First-principles data

When Li4CuPBrCl (Imm2) is calculated with PBEsol, the volume is 20.5 Å³ per atom.
We ran r2SCAN on BaIrTe (P-6m2) and found that its density is 8.798 g/cm³, its mean distance to the nearest neighbour is 2.927 Å, its lattice constant a is 4.508 Å, its lattice constant c is 4.903 Å and its mean distance from the Ir site to its 3 nearest neighbours is 2.603 Å.
When Rb2NaInF6 (I4/m) is calculated with r2SCAN (remark: doubtful), the elastic constant C13 is 23.50 GPa, the elastic constant C33 is 86.50 GPa, the elastic constant C44 is 22.06 GPa, the Poisson's ratio (Hill average) is 0.260, the longitudinal speed of sound in a polycrystal is 4.257 km/s and the transverse speed of sound in a polycrystal is 2.425 km/s.
When Na2MnSnS4 (I-4) (+3% biaxial strain in the (001) plane) is calculated with SCAN+rVV10, the largest spin moment on one atom is 4.379 μB.